Compound  Symmetry  Method  Theoretical Eg (direct) [eV]
Na4SiO4  P-1  DFT-HSE06  5.13